Calculated properties

## tetragonal Na6S2Se (I4/mmm)
HSE06 results
remark: doubtful
hole eff. mass (directional harmonic avg.): 1.698 mₑ